α-cristobalite SiO2(101) with 4.9 single silanols per nm², gain peak (mostly the symmetric C-H stretch of CH3 bonded to N) in the infrared difference spectrum (after less before, reacting groups only, field normal to the surface, 20 cm-1 line width) of the step O-SiMe3* + ZrCp(NMe2)3 → O-Zr(C5H5)(NMe2)2* + SiMe3(NMe2) (earlier: SiMe3(NMe2) binds at O-H and loses NMe2 as HNMe2), 1.6 nm² cell
functional: r2SCAN+rVV10
remark: such values missed their lab check in r2SCAN+rVV10; the product may have lower forms
harmonic frequency: 2951 cm^-1